Computed values

Crystal & Space group & System & Functional & Remark & Formation energy [eV per atom] \\
\hline
rhombohedral Cu$_{5}$Pt & R$\bar{3}$m & - & rev-vdW-DF2 & doubtful: it includes the strain energy of another functional's geometry & 0.3 \\
cubic BiAuAg$_{2}$ & F$\bar{4}$3m & - & PBE & - & 0.1 \\
cubic ZnY$_{4}$N$_{4}$O & P$\bar{4}$3m & - & SevenNet-0 (machine-learned potential) & - & -1.1 \\
SrIr2 & Fd-3m & - & SCAN & doubtful: it includes the strain energy of another functional's geometry & -0.3 \\
rhombohedral Y$_{4}$LaP$_{5}$ & R$\bar{3}$m & - & LDA & - & -1.7 \\
tetragonal SnRuBa$_{2}$O$_{6}$ & P4/mmm & - & r²SCAN & - & -2.2 \\
trigonal Al$_{2}$NP & P3m1 & - & MACE-MPA-0 (machine-learned potential) & - & -0.8 \\
monoclinic HgCdZn$_{2}$Te$_{4}$ & Cm & - & r²SCAN & doubtful: it includes the strain energy of another functional's geometry & -0.5 \\
tetragonal Zr$_{2}$HfBa$_{3}$O$_{9}$ & P4/mmm & - & PBE & - & -3.3 \\
h-ZrRuP & P-62m & - & PBEsol & - & -1.2 \\
cubic SnTaPb$_{2}$O$_{6}$ & Fm$\bar{3}$m & - & MACE-MPA-0 (machine-learned potential) & - & -1.9 \\
ZnSnN2 & R3m & - & PBE & doubtful: it includes the strain energy of another functional's geometry & 0.0 \\
trigonal Cu$_{2}$Au & P$\bar{3}$m1 & - & PBEsol & - & 0.1 \\
hexagonal Ni$_{6}$Zr$_{7}$B$_{8}$ & P6/m & - & PBE & - & -0.7 \\
HfNbO4 & R-3m & - & PBE & doubtful: it includes the strain energy of another functional's geometry & -2.9 \\
trigonal Al$_{2}$W$_{3}$Ti$_{3}$C$_{4}$ & P$\bar{3}$m1 & - & LAK & doubtful: it includes the strain energy of another functional's geometry & -0.5 \\
cubic dipotassium hexabromoosmate (K$_{2}$OsBr$_{6}$) & Fm$\bar{3}$m & - & LDA & - & -1.2 \\
orthorhombic HfZr$_{2}$N$_{3}$ & Immm & - & r²SCAN & doubtful: it includes the strain energy of another functional's geometry & -2.0 \\
orthorhombic GeMoN$_{2}$F$_{4}$ & Amm2 & - & PW91 & doubtful: it includes the strain energy of another functional's geometry & -1.5 \\
rhombohedral AlGa$_{6}$Sb$_{7}$ & R3m & - & PBE & - & -0.2 \\
monoclinic Si$_{4}$GeSn$_{3}$ & P2 & - & r²SCAN & - & 0.1 \\
K2TaNbO6 & P4mm & - & PBEsol & - & -2.7 \\
orthorhombic Hg$_{4}$STe$_{3}$ & Pmm2 & - & PBEsol+D3 & - & -0.1 \\
rhombohedral Ga$_{3}$InSb$_{4}$ & R3m & - & PET-OMAD-S (machine-learned potential) & - & -0.1 \\
GaAlP2 & P-4m2 & - & PBE & - & -0.5 \\
orthorhombic Sn$_{2}$SSe & Pmm2 & - & PET-OMAD-S (machine-learned potential) & - & -0.4 \\
hexagonal InV$_{4}$C$_{3}$ & P6$_{3}$/mmc & - & PBE & - & -0.5 \\
TaSiC2 & P3m1 & P3m1 order with 12% unlike pairs & SevenNet-0 (machine-learned potential) & - & -0.2 \\
hexagonal Ga$_{6}$N$_{5}$P & P$\bar{6}$m2 & - & PBE+D3(BJ) & - & 0.2 \\
tetragonal ZnBa$_{2}$N$_{2}$ & I4/mmm & - & PET-MAD-S 1.6 (machine-learned potential) & - & -0.7 \\
HfW2N3 & P-3m1 & - & r²SCAN & doubtful & -0.5 \\
tetragonal PbGeO$_{2}$ & P4mm & - & PBE & doubtful: it includes the strain energy of another functional's geometry & -1.1 \\